First-principles data

r²SCAN+rVV10 gives monoclinic Mn1 Sb1 Te1 in P21/c a N(E_F) of 0.25 per eV per atom. r2SCAN predicts that monoclinic Fe1 In1 Y4 in C2/c has a N(E_F) of 0.74 per eV per atom. r2SCAN gives tetragonal Cu4 La1 Y3 in P4/mmm a N(E_F) of 0.59 per eV per atom. r2SCAN predicts that Y5W2C7 in Cmmm has a N(E_F) of 0.17 per eV per atom. r2SCAN gives Gd4IrCd in F-43m a N(E_F) of 0.52 per eV per atom. r2SCAN gives tetragonal In4 Sr1 Y3 in P4/mmm a N(E_F) of 0.51 per eV per atom. r2SCAN gives tetragonal Au1 Nb2 Pd1 in P4/mmm a N(E_F) of 0.63 per eV per atom. r2SCAN predicts that hexagonal In1 Pt3 in P63/mmc has a N(E_F) of 0.83 per eV per atom.